Computed values

WHf2O6 (space group C2/m) by r2SCAN+U+rVV10 -> atomic volume 11.9 Å^3/atom
BaO3 (space group Aea2) by r2SCAN meta-GGA -> shear modulus μ 18 GPa, E 49 GPa
IrYO4 (space group P2_1/c) by HSE06 hybrid DFT -> calculated bandgap energy 1.19 eV
Li2In2SiSe6 (space group Cc), (010) surface by band alignment (HSE06, as a correction to r2SCAN+rVV10) -> HER driving force of conduction-band electrons at pH 7 from HSE06 -0.32 eV, VBM offset below the O₂/H₂O redox level at pH 7 (HSE06) 1.53 eV, HSE06 limiting driving force for water splitting at pH 7 on the most stable surface -0.32 eV
Pd3IrLa2Ge4 (space group P-4m2) by r2SCAN meta-GGA -> density 9.29 g cm⁻³, energy relative to competing phases 42 meV per atom, energy of cohesion 5.13 eV/atom, density of states at the Fermi level 0.58 per eV per atom
GaCo8 (space group I4/mmm), silver dissolved at low concentration by r2SCAN meta-GGA -> silver heat of solution 1.33 eV, E_sol(Ag) at the solubility limit 1.33 eV, volume change per Ag solute atom 3.6 Å^3
CuZrSiP (space group P4/nmm) by r2SCAN meta-GGA -> enthalpy of formation -0.79 eV/atom
Ru2Dy5Te2 (space group Cmce) by r2SCAN+rVV10 -> enthalpy of formation -0.91 eV/atom
MnRh16Pt7 (space group Cm), (110) surface by r2SCAN meta-GGA -> surface energy γ 2.42 J m⁻²
InCu6Ge (space group Pmm2) by DFT (PBEsol) -> net spin moment 0.00 μB per atom
Cu2PdGa (space group F-43m) by r2SCAN+rVV10 -> net spin moment 0.00 μB per atom
InMgCuTe3(1 1 1) slab (space group Cm) by r2SCAN+rVV10 -> surface energy γ 0.53 J m⁻²